Calculated properties

According to rev-vdW-DF2, the reaction AlClI* → AlI* + Cl* on Al-terminated Ni2Al3(10-11) (remark: this method puts whole depositions too far uphill) has an energy of reaction with all species adsorbed separately of -0.41 eV. At the optB88-vdW//rev-vdW-DF2 level, the elementary step SiH₃CH₃* → SiH₂CH₃* + H* on CoSi(100) (Co/Si termination) precovered with 1.9 ethylcyclopentadienyl (EtCp) per nm² (periodic surface cell of 1.56 square nanometres) (remark: not checked against measurements; it may split as it lands) shows an energy of reaction with all species adsorbed separately of -0.25 eV. At the rev-vdW-DF2 level, the process Hf(NH)Br₄(a) → Hf(HBr)NBr₃(a) at the Hf/N-terminated HfN(100) surface (remark: this method puts whole depositions too far uphill) shows an energy of reaction with all species adsorbed separately of 2.23 eV. According to RPBE//rev-vdW-DF2, the reaction Ni(tmeda)* → Ni* + tmeda* on Ni/Si-terminated NiSi(010) (axes b < a < c) (tmeda: tetramethylethylenediamine) (remark: this method puts whole depositions too far uphill) has an energy of reaction with all species adsorbed separately of 0.40 eV. At the rev-vdW-DF2 level, the formation of Mo(NH₂)Cl₄* and HCl* from Mo(HCl)(NH₂)Cl₄* on the Mo/N-terminated (001) facet of β-phase Mo₂N (remark: this method puts whole depositions too far uphill) shows an energy of reaction with all species adsorbed separately of -2.41 eV. At the optB88-vdW//rev-vdW-DF2 level, the dissociation Si₂H₆* → SiH₃SiH₂* + H* on the mixed Ru/Si-terminated RuSi(110) surface (CsCl structure) precovered with 3.1 PF₃ per nm² (periodic surface cell of 0.97 square nanometres) (remark: not checked against measurements; an adsorbate has partly split; it may split as it lands) shows an energy of reaction with all species adsorbed separately of -0.14 eV. According to r2SCAN+rVV10//rev-vdW-DF2, CH₂CHCHC* → CHCHCHC* + H* on Pt(111) (remark: not checked against measurements) has an energy of reaction with all species adsorbed separately of 0.23 eV. At the RPBE//rev-vdW-DF2 level, the reaction Ru(tmm)(CO)3* → Ru(CO)3* + tmm* on Al/Ru-terminated RuAl(110) (tmm: trimethylenemethane) (remark: this method puts whole depositions too far uphill; a pose with a barely broken bond is lower) shows an energy of reaction with all species adsorbed separately of -0.86 eV. According to r2SCAN+rVV10, the reaction Sn-O + H2 → Sn-H + H-O of one molecule with one Sn-O bond in amorphous-phase SnO₂ (one representative bond, d(Sn–O) = 2.03 Å, forming ∠Sn–O–Sn = 107° and 127°, attacked Sn bound to 6 O, leaving O to 3 Sn) (remark: this method missed its lab check on reaction energies; a learned potential made the glass; other bonds change too; the search is unsure in glasses with a metal; reducing the cations instead may be far more favourable; the attacked bond doesn't fully break) has a Δ_rE relative to the infinitely separated molecule and glass, negative if exoergic of 1.07 eV. At the optB88-vdW//rev-vdW-DF2 level, the surface reaction NH₂(a) → NH(a) + H(a) on Rh(211) at a pre-existing NH coverage of 9.4 nm⁻² (periodic surface cell of 1.07 square nanometres) (remark: not checked against measurements) shows an energy of reaction with all species adsorbed separately of 0.90 eV. At the RPBE//rev-vdW-DF2 level, the reaction Al(hfac)(CH3)2* → Al(hfac)(CH3)* + CH3* on Al/Cu-terminated θ-CuAl2(101) (hfac: hexafluoroacetylacetonate) (remark: this method puts whole depositions too far uphill) shows an energy of reaction with all species adsorbed separately of -0.53 eV. At the rev-vdW-DF2 level, the reaction HiPr-amd* → iPr-amd* + H* on Al-terminated NiAl(100) (HiPr-amd: N,N'-diisopropylacetamidine, iPr-amd: N,N'-diisopropylacetamidinate) (remark: not checked against measurements) shows an energy of reaction with all species adsorbed separately of -0.49 eV. According to optB88-vdW//rev-vdW-DF2, the reaction Al(CH3)2Cl* → Al(CH3)Cl* + CH3* on Al/Cu-terminated η2-CuAl(001) (axes b < c < a) (remark: this method puts whole depositions too far uphill) has an energy of reaction with all species adsorbed separately of -0.20 eV. According to r2SCAN+rVV10//rev-vdW-DF2, scission of surface-bound CH₂NH into surface-bound CH₂ and NH on the Si/Ti termination of Ti₅Si₃(0001) (remark: not checked against measurements; run without spin, with rev-vdW-DF2's change with spin added; the program warned about an electronic state) has an energy of reaction with all species adsorbed separately of -1.79 eV. At the RPBE//r2SCAN+rVV10 level, the reaction O-H* + O-ZnCl* → (O)2Zn* + HCl (later ligand exchange; following O-H* + ZnCl2 → O-ZnCl* + HCl; the grafted Zn is bonded to one O and one OH of the surface) on amorphous SiO2 with 4.1 OH per nm² (1.45 nm² cell) (remark: not checked against measurements; one patch of a glass that a learned potential made) shows an overall reaction energy to separated products, best site found of 1.63 eV. According to optB88-vdW//rev-vdW-DF2, the reaction Ir(EtCp)(cod)* + O* → Ir(cod)* + cyclo[C(CH2CH3)(O)CHCHCHCH]* on Ir(100) (cod: 1,5-cyclooctadiene) (remark: this method puts whole depositions too far uphill) has an energy of reaction with all species adsorbed separately of -3.21 eV. At the RPBE//rev-vdW-DF2 level, NiCl₂(ads) → NiCl(ads) + Cl(ads) on NiSi₂(111) (Si termination, I precoverage 6.1 nm⁻²) (periodic surface cell of 1.15 square nanometres) (remark: this method puts whole depositions too far uphill; a bond is so stretched that an adsorbate may be little more than its pieces; an adsorbed state may be short-lived) shows an energy of reaction with all species adsorbed separately of -0.31 eV. At the RPBE//rev-vdW-DF2 level, the reaction Ti(CH3)2Cp2* + H* → Ti(CH3)2(Cp)* + CpH* on N/Ti-terminated TiN(100) (remark: this method puts whole depositions too far uphill) shows an energy of reaction with all species adsorbed separately of 0.05 eV. At the r2SCAN+rVV10 level, the reaction Si-O + H2S → Si-SH + H-O of one molecule with one Si-O bond in amorphous-phase Si₂N₂O (one bond chosen as representative, 1.64 Å long, coordination 1 O + 3 N at the attacked Si and 2 Si at the leaving O, angle at that O 114°) (remark: this method missed its lab check on reaction energies; a learned potential made the glass; other bonds change too; the attacked bond doesn't fully break) shows a Δ_rE relative to the infinitely separated molecule and glass, negative if exoergic of 2.69 eV. At the rev-vdW-DF2 level, the reaction H2O* → OH* + H* on Ru(0001) precovered with 2.9 CH2CHCH2 per nm² (1.02 nm² cell) (remark: not checked against measurements) shows an energy of reaction with all species adsorbed separately of -0.59 eV. At the HSE06-D3(BJ)//r2SCAN+rVV10 level, the etch step (*C)2SiF2 + HF(g) + H2O(g) → (*C)SiF3 + *CH + H2O(g) (HF breaking the Si-C back bond, with H2O as the proton's relay; once the site has reacted with 1 HF) on (0001) face of 4H-SiC with one hydrogen atom bonded to every surface silicon atom (lateral cell size: 0.98 nm²) (remark: not checked against measurements; on the hexagonally stacked one of this polytype's two terraces; other bonds change too) shows an energy of the separated products relative to the separated reactants of -0.49 eV and an energy of the adsorbed products relative to the separated reactants of -0.63 eV. At the HSE06-D3(BJ)//r2SCAN+rVV10 level, the reaction O-H* + ZnEt2 → O-ZnEt* + C2H6 (first ligand exchange) on GaN(0001) with θ(OH) = 0.75 and θ(H₂O) = 0.25 per top-layer Ga atom (1.05 nm² simulation cell) (remark: not checked against measurements; other bonds change too; the polar slab has an unscreened field) shows an overall reaction energy, from separated reactants to separated products of -2.45 eV, a reaction energy ΔE, separated reactants → adsorbed products (before desorption) of -2.69 eV and an E_des of the gaseous product of 0.24 eV. At the RPBE//r2SCAN+rVV10 level, the etch step (*Ge)GeF3 → *GeF + GeF2(g) (GeF2 leaving; once the site has reacted with 2 F2) on Si₀.₅Ge₀.₅(100)-(2×1) with one F per dimer atom (in-plane supercell area: 1.22 nm2) (remark: r2SCAN+rVV10 missed its lab check on desorption; one random arrangement of the alloy; other bonds change too) shows an E_rxn to the isolated products of 0.19 eV and a desorption energy (E_des) of the gas-phase product of -0.10 eV. According to r2SCAN+rVV10, the etch step (*F)(*PF)GaF2 → the surface without it + GaF3(g) (GaF3 leaving; once the site has reacted with 3 F2) on clean (110) surface of GaP (in-plane supercell area: 1.25 nm2) (remark: not checked against measurements) has an E_rxn to the isolated products of 1.95 eV and a desorption energy (E_des) of the gas-phase product of 1.98 eV.